First-principles data

1. rhombohedral Pd3Te2 [No. 155]: HSE06 hybrid DFT computed energy band gap 0.0 eV
2. β-SnS [Cmcm]: GW (G0W0 from HSE06) computed energy band gap 0.8 eV [observed: SnS (Pnma): band gap 1.08 eV (300 K, optical absorption)]
3. orthorhombic BaSrCu3CmO7 [No. 25]: HSE06 hybrid DFT computed energy band gap 0.0 eV
4. monoclinic Mn5Te8 [No. 12]: HSE06 hybrid DFT computed energy band gap 0.0 eV
5. Na2La2PaSe6 [C2/m]: r²SCAN+rVV10 computed energy band gap 0.8 eV
6. tetragonal KLiU2S5 [No. 140]: HSE06 hybrid DFT computed energy band gap 1.9 eV
7. TlCoVCl6 [C2]: HSE06 hybrid DFT computed energy band gap 2.7 eV
8. 2H-NbSe2 [No. 194]: HSE06 hybrid DFT computed energy band gap 0.0 eV [observed: band gap 0 eV (2H, a metal, no gap)]
9. monoclinic Ba3Mg2Bi4 [No. 12]: r²SCAN+rVV10 computed energy band gap 0.2 eV
10. CeAm2O4 [Pbam]: HSE06 hybrid DFT computed energy band gap 0.5 eV
11. KTl2CrF6 [Fm-3m]: HSE06 hybrid DFT computed energy band gap 4.6 eV
12. monoclinic NiV2Te6 [No. 12]: HSE06 hybrid DFT computed energy band gap 0.0 eV
13. Cr2Co21B6 [Fm-3m]: r2SCAN meta-GGA computed energy band gap 0.0 eV
14. orthorhombic Li2YAlGe2 [No. 26]: HSE06 hybrid DFT computed energy band gap 0.0 eV
15. Tl2PrNdS4 [P2/m]: r²SCAN+rVV10 (remark: 4f levels left out) computed energy band gap 1.7 eV
16. monoclinic C5H5NICl [No. 11]: HSE06 hybrid DFT computed energy band gap 3.1 eV